{"formula": "W2Ru", "sg": "P-3m1", "xc": "r2SCAN", "lowest optical phonon at the zone centre (negative if imaginary) [cm⁻¹]": 100.0}
{"formula": "CV2", "sg": "P-3m1", "case": "biaxially strained by +0.75% in the (0001) plane", "xc": "MACE-MPA-0 (machine-learned potential)", "energy relative to the unstrained cell [meV/atom]": 1.442, "mean in-plane stress, positive in tension [GPa]": 2.802}
{"formula": "cadmium chloride", "sg": "R-3m", "xc": "r²SCAN+rVV10", "bulk modulus [GPa]": 24}
{"formula": "ordered GaP0.8As0.2", "sg": "I-4m2", "xc": "PBE", "lowest optical phonon at the zone centre (negative if imaginary) [cm⁻¹]": 68.37}
{"formula": "AgSbSeTe", "sg": "P3m1", "case": "biaxially strained by +1% in the (0001) plane", "xc": "PBE", "lattice constant a [Å]": 4.278, "lattice constant c [Å]": 6.852, "density [g/cm³]": 6.670, "mean distance to the nearest neighbour [Å]": 2.963, "shortest distance from Se to its first shell of neighbours [Å]": 2.937, "longest distance from Se to its first shell of neighbours [Å]": 2.969}
{"formula": "YMn3Nb3Ge6", "sg": "P6mm", "case": "biaxially strained by +0.8% in the (0001) plane", "xc": "MACE-MPA-0 (machine-learned potential)", "volume [Å³ per atom]": 17.5}
{"formula": "ZrWN2", "sg": "Pmm2", "xc": "PET-OMat-S (machine-learned potential)", "volume [Å³ per atom]": 11.2}
{"formula": "dihafnium nitride", "sg": "P4_2/mnm", "case": "uniaxially strained by +3% along [001], zero transverse strain", "xc": "PBE", "density of states within about 0.2 eV of the Fermi level [states/eV per atom]": 0.452, "energy relative to the unstrained cell [meV/atom]": 16.13, "uniaxial stress, positive in tension [GPa]": 10.81}
{"formula": "Ge2ZrSnO6", "sg": "R3m", "xc": "B3LYP", "theoretical smallest direct gap [eV]": 4.461}
{"formula": "BiNbBr8", "sg": "C2/m", "case": "biaxially strained by +1.5% in the (001) plane", "xc": "LDA", "volume [Å³ per atom]": 28.5}
{"formula": "MoAg", "sg": "P-6m2", "xc": "r2SCAN", "theoretical band gap [eV]": 0.00}
{"formula": "ordered Sn0.5Ge0.5Te", "sg": "Pmn2_1", "case": "pressure: 4 GPa", "xc": "LDA", "theoretical band gap [eV]": 0.00}
{"formula": "MgLa2O4", "sg": "I4/mmm", "xc": "PBE", "formation energy [eV per atom]": -3.18}
{"formula": "rock-salt scandium phosphide", "sg": "Fm-3m", "xc": "PBEsol", "bulk modulus [GPa]": 105}
{"formula": "MnNiZn2", "sg": "P4/mmm", "xc": "LDA", "density of states within about 0.2 eV of the Fermi level [states/eV per atom]": 0.645, "mean Fermi velocity [10⁵ m/s]": 3.885, "spin polarisation near the Fermi level [%]": -23.36, "largest spin moment on one atom [μB]": 2.385}
{"formula": "Sn5ZnO6", "sg": "Cm", "xc": "r2SCAN", "electron effective mass [electron masses]": 0.61}